Computed values

When Ag2O3 [Fdd2] is calculated with GGA-PBEsol, the CBM effective mass is 0.90 m_0. When Ta4Ti5 [I4/mmm] is calculated with SG4, the V/N is 17.1 Å³/atom. We ran EV93 on hexagonal Mn₃Ge [P6₃/mmc] (+2.4% strain along [11̄00], no Poisson relaxation) and found that its total magnetic moment per atom is 1.25 μB/atom. Measurements on unstrained Mn3Ge (D0_22, I4/mmm) find a saturation moment per atom of 0.23 μB (298 K, composition Mn3.4Ge). We ran PET-OMat-S (machine-learned potential) on tetragonal Co₅Al₄Sn [P4/mmm] and found that its min. optical phonon freq. at Γ (imag. as negative) is 73.28 cm⁻¹.